tetragonal BePdW$_2$O$_8$ in P4$_2$/m; r2SCAN; net magnetization 0.00 μB/atom
monoclinic Ti$_2$Mo$_3$Al$_5$ in C2/m; r2SCAN; net magnetization 0.00 μB/atom